Simulation summary

crystal; symmetry; system; method; density of states within about 0.4 eV of the Fermi energy [states/eV per atom]
alpha-molybdenum diboride; P6/mmm, No. 191; -; LDA (VWN); 0.501
Sc3SiTe2; C2/m; P substituting for Te (site 2 of 3), 1 in 12; HSE06; 0.291